Sc4FeRh (C2/c, monoclinic) was studied in DFT-r2SCAN, where its mean Bader effective charge QB of Sc equals 1.28 e, its mean Bader effective charge QB of Fe equals -2.19 e and its mean Bader effective charge QB of Rh equals -2.93 e.
Within DFT-r2SCAN, Ni5Zn (P-62m, hexagonal) is found to have a cell volume per atom of 10.8 Å3/atom.
Within DFT-r2SCAN, Bi3NbO7 (C222_1, orthorhombic) is found to have a mean Bader basin volume V_Bader of Bi of 18.2 Å^3, a mean Bader basin volume V_Bader of Nb of 9.1 Å^3 and a mean Bader basin volume V_Bader of O of 14.3 Å^3.
Within DFT-r2SCAN, MgFe3Ru3P4 (P-6m2, hexagonal) is found to have a net spin moment of 0.00 μB/atom.
Within DFT-r2SCAN, SrCaMg2Ag4 (R-3m) is found to have a mean Bader effective charge QB of Sr of 1.37 e, a mean Bader effective charge QB of Ca of 1.39 e, a mean Bader effective charge QB of Mg of 1.38 e and a mean Bader effective charge QB of Ag of -1.38 e.
Within DFT-r2SCAN, CaMg8Al4 (I4/mmm, tetragonal) is found to have an imaginary dielectric function ε2 (interband only) at 0.5 eV of 114, an imaginary dielectric function ε2 (interband only) at 0.75 eV of 87, an imaginary dielectric function ε2 (interband only) at 1 eV of 72, an imaginary dielectric function ε2 (interband only) at 1.25 eV of 50, an imaginary dielectric function ε2 (interband only) at 1.5 eV of 36 and an imaginary dielectric function ε2 (interband only) at 2 eV of 20.
alpha-argentic fluoride (Pbca, orthorhombic) was studied in DFT-r2SCAN, where its electron band mass equals 2.30 m₀.
Within r2SCAN+rVV10, C2H4N5NaO6 (C2/c, monoclinic) is found to have a principal component of the electric field gradient at the sodium site of 0.77 ×10²¹ V/m², a sodium electric field gradient (EFG) asymmetry parameter of 0.85, a magnitude of the Na quadrupole coupling constant of 1.93 MHz, a highest ν_NQR(Na) of 1.07 MHz, a principal component of the electric field gradient at the carbon site of 1.45 ×10²¹ V/m² and a carbon electric field gradient (EFG) asymmetry parameter of 0.08.
Na8SiSb4 (Fd-3m, cubic) was studied in r2SCAN+rVV10, where its formation energy relative to the convex hull equals 3 meV per atom, its energy of cohesion equals 2.40 eV atom⁻¹, its volumetric mass density equals 3.07 g/cc and its formation enthalpy with spin-orbit coupling equals -0.477 eV atom⁻¹.
Within DFT-r2SCAN, ZrCrIn5 (P4/mmm, tetragonal) is found to have a largest spin magnetic moment in an atom-centered sphere of 3.40 Bohr magnetons.
Eu2Mg3H10 (C2/m, monoclinic) was studied in DFT-r2SCAN, where its net spin moment equals 0.93 μB/atom.
C26H36NiO4P2 (P-1, triclinic) was studied in r2SCAN+rVV10, where its Ni local moment equals 1.53 Bohr magnetons and its P local moment equals 0.03 Bohr magnetons.
Within r2SCAN+rVV10, La6CBi2 (Fm-3m, cubic) is found to have a cell volume per atom of 29.7 Å3/atom.
Within r2SCAN+rVV10, Rb2LiVS4 (Fddd) is found to have an electron effective mass along a of 1.1 m₀, a conduction-band effective mass along c of 2.2 m₀ and an electron effective mass along b of 3.3 m₀.
Within DFT-r2SCAN, the 119Sn Mössbauer effect in Hf6AuSn2 (P-62m, hexagonal) is found to have an isomeric shift of Sn referred to CaSnO3 or SnO2 of 1.62 mm/s, a quadrupolar splitting for Sn of -0.79 mm/s, a principal component of the electric field gradient at the tin site of 9.51 ×10²¹ V/m² and a tin electric field gradient (EFG) asymmetry parameter of 0.00.
Within r2SCAN+U, K2Fe2O(AsO4)2 (Pnma, orthorhombic) is found to have an energy separation to the next valence band of the same spin of 0.39 eV.
Na2SnSe3 (C2/m, monoclinic) was studied in r2SCAN+rVV10, where its formation energy from the elements equals -0.95 eV atom⁻¹.
YAlS3 (Pnma, orthorhombic) was studied in DFT-r2SCAN, where its band-gap shift per unit pressure equals 8.3 meV/GPa, its calculated V(dE_g/dV) equals -0.74 eV, its calculated direct band gap deformation potential ∂Eg,dir/∂ln V equals -1.63 eV and its bulk modulus equals 90.0 GPa.
La3Zn4Ge4 (C2/m) was studied in DFT-r2SCAN, where its real dielectric function ε1(633 nm) equals 7.0 and its ε2 at 633 nm equals 20.
FeIF3 (P2_1/c, monoclinic) was studied in DFT-HSE06, where its calculated energy gap equals 2.03 eV.
Na2In2S3 (C2/m, monoclinic) was studied in r2SCAN shifted to the HSE06 gap, where its RI at 589 nm (along b) equals 2.41, its refractive index at 589 nm in a direction 3° from the a axis equals 2.41 and its index of refraction at 589 nm almost perpendicular to the ab-plane equals 2.54.
Within r2SCAN shifted to the HSE06 gap, Ag2BiZnF8 (P2/m, monoclinic) is found to have a RI (long-wavelength limit) of 2.85, an electronic part of the relative permittivity (εel) of 8.10, an optical constant n at 589 nm of 1.64, a birefringence in the long-wavelength limit of 2.512, a refractive-index anisotropy at 589 nm of 0.642 and a direct absorption onset at α = 1 μm⁻¹ of 0.58 eV.
K3NaU2Se6 (C2/m, monoclinic) was studied in r2SCAN+rVV10, where its plasma frequency ωp equals 0.35 eV, its rms band velocity at the Fermi level equals 1.07 ×10⁵ m/s, its bulk resistivity × electron mean free path equals 452 ×10⁻¹⁶ Ω m², its minimum unscreened plasma frequency equals 0.06 eV, its ħω_p (max) equals 0.46 eV and its ρλ product along the best axis equals 271 ×10⁻¹⁶ Ω m².
SrCoAs2O7 (P2_1/c, monoclinic) was studied in r2SCAN+U shifted to the HSE06 gap, where its direct absorption onset at α = 1 μm⁻¹ equals 4.70 eV, its calculated absorption onset energy minus bandgap equals 0.48 eV, its direct absorption onset at α = 10 μm⁻¹ equals 5.87 eV, its α_direct at λ = 589 nm equals 0.00 per μm and its ideal solar cell efficiency for a 0.5 μm thick absorber with direct absorption only equals 0.0 %.